Computed values

[DFT (PBEsol)] MoB2 (P6_3/mmc, No. 194), neutral B-site vacancy (site 2 of 3), supercell of 48 atoms: density of states within about 0.4 eV of the Fermi level = 0.294 states/eV per atom
[DFT-LDA] WTaSe4 (P-6m2, No. 187): density of states within about 0.4 eV of the Fermi level = 0.368 states/eV per atom
[DFT-LDA] SnSi3Ge4 (R3m, No. 160), neutral Si on the Sn site, supercell of 32 atoms: density of states within about 0.4 eV of the Fermi level = 0.057 states/eV per atom
[WC] Pt2Rh (P-3m1, No. 164), (0001) biaxial strain ε = +1.5% (a {111} plane of the underlying cubic structure) (remark: doubtful: the average over energy may be far from the value at the Fermi level itself, and can even change the other way): density of states within about 0.4 eV of the Fermi level = 1.653 states/eV per atom
[DFT (r2SCAN)] SnCuAg2 (Pmn2_1, No. 31): density of states within about 0.4 eV of the Fermi level = 0.248 states/eV per atom
[DFT (PBE)] HgSiCSe, neutral Se-on-Si antisite in a sheet, under +1.5% of biaxial strain in its plane, 36-atom cell: density of states within about 0.4 eV of the Fermi level = 0.243 states/eV per atom
[DFT-LDA] CSi7 (Amm2, No. 38), neutral Si on the C site, supercell of 32 atoms: density of states within about 0.4 eV of the Fermi level = 0.106 states/eV per atom
[LAK] Heusler Pd2LiGe (Fm-3m, No. 225): density of states within about 0.4 eV of the Fermi level = 0.431 states/eV per atom
[vdW-DF-cx] MoTiTe4 (P-6m2, No. 187), at a (0001) biaxial strain of +1.5%: density of states within about 0.4 eV of the Fermi level = 0.392 states/eV per atom
[DFT (PBEsol)] Ga4Sb3P (P-43m, No. 215), Te dopant on a Sb site, 8.33% Te substitution (remark: doubtful): density of states within about 0.4 eV of the Fermi level = 0.129 states/eV per atom
[LAK] Li2Si (R-3m, No. 166): density of states within about 0.4 eV of the Fermi level = 0.173 states/eV per atom
[DFT (PBE)] BiSnCu2 (P-6m2, No. 187), In dopant on a Sn site, substituted fraction x = 1/8 (remark: doubtful): density of states within about 0.4 eV of the Fermi level = 0.406 states/eV per atom